DFT results

Q: What does r2SCAN+rVV10 give for Sr4AcAsSe4 in P4/nmm?
A: The K0 is 50 GPa.

Task: estimate the DFT (r2SCAN) result for Al₈Mo₁₁ReN₂₄ in Pmm2, no. 25.
Answer: K0 286 GPa